Computed values

We ran HSE on Zn2SnO4 in Pbam and found that its calculated minimum direct energy gap is 3.151 eV.
When RbKAu₄P₂ in I-4, tetragonal is calculated with evGW0@r²SCAN, the calculated minimum direct energy gap is 0.892 eV.
We ran evGW0@r²SCAN on K₂NaH₂F in Cm, monoclinic (-2.4% biaxial strain parallel to (001)) and found that its calculated minimum direct energy gap is 6.931 eV.
When Rb₂CaMgSb₂ in P-4m2, tetragonal is calculated with r²SCAN, the calculated minimum direct energy gap is 1.697 eV.